Simulation summary

According to r²SCAN+rVV10, anatase-type TiO2 containing 2 interstitial H and 1 Ti-site Ba for every 8 formula units (lowest arrangement found, stress-free, space group Cm, the ideal anatase cell's axes a ≤ b) (remark: not checked against measurements) has a lattice parameter a of 3.797 Å, a unit cell parameter b of 3.804 Å, a c-axis length of 10.659 Å, a cell volume divided by the number of formula units of 38.36 Å3 and a maximum absolute deviation of the lattice angles α, β, γ from 90° of 4.7 °.
At the r²SCAN+rVV10 level, a 4-atom indium nucleus on the surface of monolayer MoS2 (unreacted with the surface) (remark: this method missed its lab check; a larger cell may hold a lower, longer shape) shows an energy of the heaped or upright form less the flat-lying form of 0.75 eV.
According to transition-state theory on rev-vdW-DF2//r²SCAN+rVV10, bis(cyclopentadienyl)dimethylhafnium adsorbed on a full inhibitor layer of (dimethylamino)trimethylsilane (bound by SiMe3(NMe2) + H* → SiC3H9* + C2H7N; 2.8 per nm²) on amorphous SiO2 surface bearing 4.1 OH groups per nm² (1.45 nm² cell, gas at 10 Pa) (remark: not checked against measurements; one patch of a glass that a learned potential made; the slab has a lower form; with estimated vibrations) has a log10 θ_mol,eq (fractional, non-reactive) at 250 °C of -10.0.
At the B2GP-PLYP-D3(BJ)//ωB97X-D3(BJ) level, gas-phase NbO(NH2) fragmentation yielding NbO and NH2 (remark: not checked against measurements) shows a BDE(0 K) of 3.64 eV.
According to r²SCAN, an O atom (neighbours Ga at 1.80 Å (which has 3 O), Zn at 1.94 Å (4 O), Zn at 1.95 Å (4 O); 2.91 Å from the defect) at an O vacancy holding one H (charge +1; as H on metal; the missing O was bonded to 2 Ga and 1 Zn; nearest metals Ga at 1.7 Å, Ga at 1.8 Å, Zn at 3.4 Å, Ga at 3.9 Å and In at 3.9 Å) in InGaZnO4 (amorphous, low density, 5.24 g/cm³) (remark: such values missed their lab check; a learned potential made the glass) has a nuclear quadrupole coupling constant C_Q of ¹⁷O of -4.97 MHz and an electric field gradient asymmetry parameter of 0.78.
At the r²SCAN + defect scattering theory level, YSi (Cmcm) (remark: not checked against measurements; it's magnetic in only some functionals) shows a ρ0 per at.% excess Y (dilute limit, Si vacancies) of 127 uOhm cm.
At the ωB97M-V without VV10//ωB97X-D3(BJ) level, gaseous Au(OH) (name: hydroxogold) shows a μ of 3.27 D.
At the ωB97M-V//ωB97X-D3(BJ) level, the gas-phase dissociation InCl3(PH3)⁻ (in loosely held pieces) → InCl2(PH3)⁻ + Cl (remark: not checked against measurements) shows a ΔE of dissociation at 0 K of 2.78 eV.
According to r²SCAN (VASP), N_P at the ISF on the (111) plane in aluminium phosphide (F-43m) (charge 0) (remark: not checked against measurements) has a ΔE_seg (site adjacent to the fault plane, nearest position, negative = segregation favored) of 0.002 eV, an E_seg at the most stable site near the fault, negative for binding of -0.011 eV and a change in the fault energy per 1% of sites (of the P sites, estimated for a dilute random solution) of -0.9 mJ/m².
At the r²SCAN+rVV10 with HSE06 band edges level, H on Sb's site in zinc-blende InSb (F-43m) (remark: a lower state may be missing; a charge may not be stable; a further charge may be stable; this method missed its lab check) shows a highest stable defect charge state of 2 e.
At the r²SCAN level, the S atom occupying an interfacial Si site in the NiSi2(111)/3C-SiC(111) coincidence structure (both slabs Si-terminated) (substituting for Si 0.8 Å from the interface plane, one solute atom per 1.13 nm², matched at 9:13 surface cells, rotated by 13.9°, SiC strained by 2.9% and 2.9%) (remark: not checked against measurements; an idealized interface, with no sites tried inside the SiC) shows a segregation energy E_seg (zero: solute substituting in bulk NiSi2, negative: bound) of -1.33 eV.
At the optB88-vdW//rev-vdW-DF2 level, a (111)-oriented surface of hafnium monosilicide (Pnma) (outer planes as cut: Hf/Hf/Si/Hf at depths of 0.0/0.3/0.6/0.7 Å, axes: 6.9 × 3.8 × 5.2 Å) (remark: not checked against measurements) shows a workfunction of 3.7 eV.
At the RPBE on rescaled PBEsol geometries level, the ledge along [010] on the (100)-oriented surface of rhodium metal (Fm-3m) (unreconstructed, one layer high, from the vicinal (501) surface with terraces 9.4 Å wide) (remark: the same calculation in r2SCAN+rVV10 missed its lab check) shows a formation energy per step-edge period of 352 meV and an E_step per unit length of 91.5 meV/Å.
At the r²SCAN level, an O atom (bonded to 3 In at 2.08 to 2.17 Å) (the higher in coupling of 2 such) in amorphous In-Ga-Zn oxide (In:Ga:Zn = 10:1:1) (defect-free, quenched sample 4) (remark: such values missed their lab check; a learned potential made the glass) shows a nuclear quadrupole coupling constant C_Q of ¹⁷O of 5.22 MHz and an electric field gradient asymmetry parameter of 0.54.
According to PBE0-D3(BJ)//ωB97X-D3(BJ), dissociative electron capture by gaseous TaO2F to give TaO2⁻ and atomic fluorine (remark: not checked against measurements) has an Eth (thermochemical, 0 K) of 3.76 eV.
According to HSE, substitutional N on the O site plus added F near the a-SiO2/a-InGaZnO4 heterointerface (interface model 2) (1.5 Å into the amorphous InGaZnO4 from interface 1) (remark: one site in one model; an unsure charge correction; includes a wider rearrangement of the stack; not checked against measurements) has an energy required to remove the F atom to a free neutral atom at fixed defect charge +3 of 3.66 eV.
At the r²SCAN+rVV10 level, the reaction SiCl2(g) + H* → SiHCl2* (insertion in a surface bond) at a surface C atom on H-passivated 4H-SiC(000-1) (0.98 nm² cell) (remark: not checked against measurements) shows a ΔE_ads before reaction (negative if bound) of -0.35 eV and an E_rxn (product vs. separated reactants) of -2.08 eV.
At the r²SCAN+rVV10 level, the reaction Si-C + NH3 → Si-NH2 + H-C of one molecule with one Si-C bond in hydrogenated amorphous silicon carbonitride (SiCN:H) with 39% H (modelled as Si36N22C28H54) (at one 1.89 Å bond picked for a low product, with the attacked Si bonded to 1 H, 1 N and 2 C, and the leaving C to 1 H and 3 Si at angles of 90°, 110° and 146° to the bond) (remark: this method missed its lab check on reaction energies; the glass is a bond-switching model) shows a ΔG of reaction at 25 °C, 1 bar per gas of -1.08 eV, a ΔG of reaction at 400 °C, 1 bar per gas of -0.51 eV and a ΔG of reaction at 900 °C, 1 bar per gas of 0.20 eV.
According to r²SCAN+rVV10, α-Al2O3 (0001), hydroxylated to 15.3 bridging OH per nm², with 2.9 HCl adsorbed per nm² (1.37 nm² cell) (remark: from a provisional projection) has a mean ICOHP of the intact O–Al back bonds before modification, for surface O bonded to 1 H of the added atoms of -5.18 eV and an avg. ICOHP (O–Al back bonds, intact), after modification, surface O bound to 1 added H of -3.97 eV.
According to HSE, ZrPtGe (zirconium platinum germanide) (Pnma) (r2SCAN structure, axes b < a < c) (remark: its Fermi surface is small, so slight doping could change this greatly) has a vF (Fermi-surface average) of 4.07 ×10⁵ m/s.
According to DD-PBE0 on HSE06 geometries, a nearest-neighbor Al_Si–Cr_i pair in silicon (charge +1, spin 2, about Cs symmetry, nucleus: Al with 4 Si at 2.36 to 2.55 Å and 1 Cr at 2.48 Å, part of the defect, 2.48 Å from the atom with the most spin) has a ²⁷Al quadrupolar coupling constant of -17.1 MHz and a N↑ − N↓ in the atom's Voronoi cell of 0.010 electrons.
At the ωB97M-V//ωB97X-D3(BJ) level, gaseous ZnMe(NiPr2) (name: (diisopropylamido)(methyl)zinc) shows a cation relaxation energy (E_relaxed − E_neutral geometry) of -0.23 eV.
According to r²SCAN, a Zn atom (neighbours O at 1.93, 1.96, 1.99 and 2.08 Å; nearest metal Ga at 2.87 Å; 2.43 Å from the defect) at interstitial H (charge +1; as a hydroxyl; nearest metals Zn at 2.4 Å, In at 2.6 Å, In at 2.7 Å, Zn at 2.8 Å and Ga at 2.9 Å) in amorphous 2:2:1 indium-gallium-zinc oxide (remark: not checked against measurements; a learned potential made the glass; without the cell's charged background, about 0.2 eV higher per unit of positive charge; with the core hole its sign may differ) has a Zn 1s binding energy shift without final-state effects, relative to the Zn average in the defect-free film of 0.17 eV and an initial-state Zn 1s core-level binding energy shift relative to the same atom in the defect-free structure of 0.35 eV.
At the r²SCAN+rVV10 level, the reaction O-H* + ZnEt2 → O-ZnEt* + C2H6 (first ligand exchange) on hydroxylated monoclinic HfO2(-111) with 2.3×10¹⁴ cm⁻² terminal and 2.3×10¹⁴ cm⁻² bridging OH groups (1.31 nm² cell) shows a ΔZPE‡ (transition state minus adsorbed state) of -0.11 eV, a zero-point energy correction to the transition-state energy relative to the separated reactants of -0.11 eV, a zero-point energy correction to the adsorption energy before reaction of 0.01 eV and a zero-point vibrational contribution to the energy of reaction, from isolated reactants to isolated products of 0.00 eV.
According to r²SCAN, diffusion of oxygen-site fluorine via oxygen vacancies in rutile stannic oxide (P4_2/mnm) (path: the lowest for long-range travel, charge +3) (remark: the pair may not be bound; a rival form or path lies close; not checked against measurements) has a ΔP_min, lowest principal value of the transition-state elastic dipole tensor less the orientational average of the ground-state one (P > 0 for expansion) of -4.7 eV, a ΔP2 (ΔP1 ≤ ΔP2 ≤ ΔP3), principal values of the saddle-point elastic dipole minus the orientation-averaged ground-state dipole, positive = expansive of 0.3 eV and a maximum eigenvalue of the elastic dipole difference P_saddle − ⟨Pgs⟩, with ⟨ ⟩ the average over orientations (positive = expansive) of 3.3 eV.
At the optB88-vdW//rev-vdW-DF2 level, cleavage of hydrogen from surface-bound N(CH3)2, with CH3NCH2 and H both staying adsorbed, on Al3Ta(110) terminated by aluminum (remark: the same calculation in rev-vdW-DF2 missed its lab check) shows a forward activation barrier from the adsorbed reactant of 1.36 eV.
According to r²SCAN-D4//ωB97X-D3(BJ), the gas-phase dissociative ionization e⁻ + AlF3(OMe2) → AlF2(OMe2)⁺ + F + 2 e⁻ (remark: not checked against measurements) has an Eth (thermochemical, 0 K) of 13.14 eV.
According to r²SCAN+rVV10//rev-vdW-DF2, the surface reaction Al(CH3)_ad → Al_ad + CH3_ad on Mo(321) (remark: the same calculation in rev-vdW-DF2 missed its lab check) has a forward activation barrier from the adsorbed reactant of 0.14 eV.
According to r²SCAN, Fe-doped polar orthorhombic HfO2 (Pca2₁) with Fe on 18.8% of cation sites and charge-compensating vacancies on 4.69% of O sites (stress-free, one quasi-random Hf26Fe6O61 cell, uniform polarization reversal with oxygen crossing the cation planes, through Pbcm) (remark: the same calculation in r2SCAN+rVV10 missed its lab check; an electronic state is unsure; real films switch at far lower fields) has a homogeneous-switching coercive field from the path's steepest slope, forward of 20.5 MV/cm and a backward intrinsic coercive field (maximum-slope estimate from the switching path) of 22.8 MV/cm.
According to PBEsol + defect scattering theory, Ti on Pt's site in PtSi (Pnma) (remark: not checked against measurements; the crystal distorts easily, so it may depend on the cell) has an average residual resistivity per at.% over crystal directions, dilute limit of 56.8 μΩ cm per at.%, a residual resistivity increase per at.% of defects along [100], dilute limit of 55.2 μΩ cm per at.%, a specific residual resistivity along the b axis (dilute limit) of 53.6 μΩ cm per at.% and a Δρ0,c per at.% in the dilute limit of 61.6 μΩ cm per at.%.
At the RPBE level, Al_5 cluster adsorbed on Co(0001) (lowest form found, unreacted with the surface) (remark: the same calculation in r2SCAN+rVV10 missed its lab check; a larger cell may hold a lower, longer shape) shows a binding energy per atom relative to isolated adatoms (positive = bound) of 0.38 eV, an adatom detachment energy (one atom, final state an isolated adatom) of 0.60 eV, an energy per atom relative to the bulk metal of -0.35 eV, a binding energy per atom relative to free atoms (positive = bound) of 3.51 eV and a fragmentation energy into adsorbed clusters of 3 and 2 atoms of 0.67 eV.
At the HSE06 ΔSCF on r²SCAN geometries level, an In atom (neighbours O at 2.01, 2.05, 2.10, 2.15, 2.40 and 2.63 Å; nearest metal Ga at 2.94 Å; 3.39 Å from the defect) at interstitial H (charge +1; as a hydroxyl; nearest metals Zn at 2.4 Å, Ga at 2.5 Å, In at 2.6 Å, In at 2.9 Å and Ga at 3.0 Å) in amorphous 3:2:1 indium-gallium-zinc oxide (remark: not checked against measurements; a learned potential made the glass; without the cell's charged background, about 0.2 eV higher per unit of positive charge) shows an In 3d core-level shift (CLS) from the mean In binding energy in the pristine film of 0.11 eV.